Substitutional chromium on the indium site in tetragonal InAlP2 (P-4m2) was studied in r²SCAN with HSE06 band edges (remark: such peaks were too low in GaN; this method missed its lab check on levels), where its photoluminescence peak energy for radiative recombination of a valence-band hole with the defect in charge state -1 equals 1.12 eV. Within r²SCAN with HSE06 band edges, substitutional cerium on the aluminum site in monoclinic GaAl7N8 (Cm) (atomically ordered alloy, substitution at the 4b Wyckoff site, 4 neighbouring N atoms, average site–N distance 1.89 Å) (remark: such peaks were too low in GaN; not checked against measurements) is found to have a photoluminescence peak energy for radiative recombination of a valence-band hole with the defect in charge state 0 of 2.42 eV. Interstitial manganese in orthorhombic Si2CN4 (Aea2) was studied in r²SCAN with HSE06 band edges (remark: a lower state may be missing; such peaks were too low in GaN), where its photoluminescence peak energy for radiative recombination of a valence-band hole with the defect in charge state 0 equals 1.28 eV. Within r²SCAN with HSE06 band edges, substitutional manganese on the niobium site in rhombohedral LiNbO3 (R3c) (remark: such peaks were too low in GaN; this method missed its lab check on levels) is found to have a photoluminescence peak energy for radiative recombination of a valence-band hole with the defect in charge state -2 of 2.35 eV. Within r²SCAN with HSE06 band edges, substitutional iridium on the beryllium site in alpha-BeO (remark: such peaks were too low in GaN) is found to have a luminescence band maximum for radiative capture of an electron by the defect with charge +1 of 3.79 eV. Interstitial chromium in cubic Al4Sb3As (P-43m) (ordered phase of the alloy) was studied in r²SCAN+rVV10 with HSE06 band edges (remark: a lower state may be missing; a charge may not be stable; such peaks were too low in GaN), where its luminescence band maximum for radiative capture of an electron by the defect with charge +2 equals 1.07 eV. Within r²SCAN with HSE06 band edges, substitutional silver on the yttrium site in monoclinic YAl3N4 (Cm) (ordered phase of the alloy) (remark: such peaks were too low in GaN) is found to have a luminescence band maximum for radiative capture of an electron by the defect with charge 0 of 1.60 eV. Within r²SCAN with HSE06 band edges, substitutional vanadium on the boron site in monoclinic Al7BN8 (Cm) (ordered phase of the alloy) (remark: such peaks were too low in GaN; this method missed its lab check on levels) is found to have a luminescence band maximum for radiative capture of an electron by the defect with charge +1 of 2.10 eV. Substitutional manganese on the hafnium site in HfZrO4 (P-1) (ordered phase of the alloy) was studied in r²SCAN with HSE06 band edges (remark: such peaks were too low in GaN; this method missed its lab check on levels), where its photoluminescence peak energy for radiative recombination of a valence-band hole with the defect in charge state -2 equals 1.83 eV. W on Al's site in InAl3P4 (P-43m) (an ordered alloy) was studied in r²SCAN with HSE06 band edges (remark: such peaks were too low in GaN), where its photoluminescence peak energy for radiative recombination of a valence-band hole with the defect in charge state 0 equals 1.40 eV. Within r²SCAN with HSE06 band edges, substitutional titanium on the zinc site in zinc-blende ZnS (remark: such peaks were too low in GaN; this method missed its lab check on levels) is found to have a photoluminescence peak energy for radiative recombination of a valence-band hole with the defect in charge state 0 of 1.56 eV. Within r²SCAN with HSE06 band edges, substitutional platinum on the gallium site in luzonite-type Ga3AlAs4 (ordered phase of the alloy) (remark: may be too deep; such peaks were too low in GaN) is found to have a luminescence band maximum for radiative capture of an electron by the defect with charge 0 of 0.70 eV.